According to r2SCAN meta-GGA, rubidium lithium molybdate (No. 9) has an electronic permittivity of 2.53, an ionic permittivity of 2.80, a refractive index of 1.59, a birefringence of 0.006, a reflectance below the gap of 0.052 and an electronic polarisability of 10.4 Å³ per formula unit. At the HSE06 hybrid DFT level, BeZn3Te4 (No. 215) shows an electronic permittivity of 7.21, a refractive index of 2.69, a birefringence of 0.000, a reflectance below the gap of 0.209 and an electronic polarisability of 34.3 Å³ per formula unit. According to r²SCAN+U and HSE06, MgCo2Mn2O8 (Imm2) has an electronic permittivity of 5.31, an ionic permittivity of 4.90, a refractive index of 2.30, a birefringence of 0.172, a reflectance below the gap of 0.156 and an electronic polarisability of 18.6 Å³ per formula unit. According to r²SCAN and HSE06, manganese(II) iodate (No. 4) has an electronic permittivity of 3.69, an ionic permittivity of 3.97, a refractive index of 1.92, a birefringence of 0.197, a reflectance below the gap of 0.100 and an electronic polarisability of 15.7 Å³ per formula unit. According to HSE06 hybrid DFT, Li(NH3)B3H8 (Cc) has an electronic permittivity of 2.34, a refractive index of 1.53, a birefringence of 0.017, a reflectance below the gap of 0.044 and an electronic polarisability of 9.93 Å³ per formula unit. According to r²SCAN+rVV10 and HSE06, C12H8Cl2MnN4 (No. 14) has an electronic permittivity of 2.89, an ionic permittivity of 1.43, a refractive index of 1.70, a birefringence of 0.292, a reflectance below the gap of 0.067 and an electronic polarisability of 28.7 Å³ per formula unit. At the HSE06 hybrid DFT level, UNa2F6 (No. 147) shows an electronic permittivity of 2.29, a refractive index of 1.51, a birefringence of 0.000, a reflectance below the gap of 0.042 and an electronic polarisability of 8.25 Å³ per formula unit. According to HSE06 hybrid DFT, ZnCaSrF6 (No. 163) has an electronic permittivity of 2.03, a refractive index of 1.42, a birefringence of 0.023, a reflectance below the gap of 0.031 and an electronic polarisability of 8.47 Å³ per formula unit. According to HSE06 hybrid DFT, TiAg2BaS4 (No. 23) has an electronic permittivity of 6.25, a refractive index of 2.50, a birefringence of 0.044, a reflectance below the gap of 0.184 and an electronic polarisability of 29.4 Å³ per formula unit. At the HSE06 hybrid DFT level, neodymium oxyfluoride (No. 62) shows an electronic permittivity of 3.41, a refractive index of 1.85, a birefringence of 0.012, a reflectance below the gap of 0.089 and an electronic polarisability of 4.44 Å³ per formula unit. In the lab, NdOF (phase not stated) shows a refractive index of 1.82 (at 589 nm). At the HSE06 hybrid DFT level, PtGd2BaO5 (No. 127) shows an electronic permittivity of 4.82, a refractive index of 2.20, a birefringence of 0.071, a reflectance below the gap of 0.140 and an electronic polarisability of 17.3 Å³ per formula unit. At the HSE06 hybrid DFT level, cubic spinel zinc germanate (No. 227) shows an electronic permittivity of 3.84, a refractive index of 1.96, a birefringence of 0.000, a reflectance below the gap of 0.105 and an electronic polarisability of 8.39 Å³ per formula unit. Experiment gives Zn2GeO4 (hexagonal, R-3) a refractive index of 1.769 (at 589 nm, in the basal plane). According to HSE06 hybrid DFT, lithium oxalate (No. 14) has an electronic permittivity of 2.47, a refractive index of 1.57, a birefringence of 0.204, a reflectance below the gap of 0.049 and an electronic polarisability of 6.04 Å³ per formula unit. At the r2SCAN meta-GGA level, TaSr2N3 (No. 36) shows an electronic permittivity of 4.88, an ionic permittivity of 5.74, a refractive index of 2.21, a birefringence of 0.018, a reflectance below the gap of 0.142 and an electronic polarisability of 15.2 Å³ per formula unit. At the r²SCAN+U and HSE06 level, sarcopside-type Ni3(PO4)2 (P21/c) shows an electronic permittivity of 3.16, an ionic permittivity of 3.18, a refractive index of 1.78, a birefringence of 0.090, a reflectance below the gap of 0.078 and an electronic polarisability of 13.9 Å³ per formula unit. According to HSE06 hybrid DFT, CaSr2Sb2 (No. 164) has an electronic permittivity of 8.12, a refractive index of 2.85, a birefringence of 0.033, a reflectance below the gap of 0.231 and an electronic polarisability of 30.5 Å³ per formula unit.